Simulation summary

r2SCAN+rVV10 gives RbGa3Cl8 in C2/m a Rb 4p orbital occupancy per atom of 6.0, a rubidium 4p band centre (filled states only, valence band top at zero) of -9.10 eV, a Ga 4s orbital occupancy per atom of 1.2, a gallium 4s band centre (filled states only, valence band top at zero) of -4.55 eV, a Ga 4p orbital occupancy per atom of 1.2 and a Cl 3p orbital occupancy per atom of 5.4.
r2SCAN+rVV10 gives tetragonal thallium selenoiodide in No. 128 a Tl 6s orbital occupancy per atom of 1.9, a thallium 6s band centre (filled states only, valence band top at zero) of -4.52 eV, a Tl 6p orbital occupancy per atom of 1.0, a Se 4p orbital occupancy per atom of 4.5, a selenium 4p band centre (filled states only, valence band top at zero) of -1.51 eV and an I 5p orbital occupancy per atom of 5.2.
r2SCAN+rVV10 predicts that orthorhombic La2SnN in No. 66 has a La 5d orbital occupancy per atom of 1.7, a barycentre of the filled part of the La 5d band referenced to the Fermi energy of -2.41 eV, a La 4f orbital occupancy per atom of 0.2, a barycentre of the filled part of the La 4f band referenced to the Fermi energy of -2.11 eV, a Sn 5s orbital occupancy per atom of 1.5 and a barycentre of the filled part of the Sn 5s band referenced to the Fermi energy of -6.85 eV.
r2SCAN+U gives monoclinic Ag2CuMnO4 in No. 10 an O 2p orbital occupancy per atom of 5.0 and an oxygen 2p band centre (filled states only, valence band top at zero) of -4.45 eV.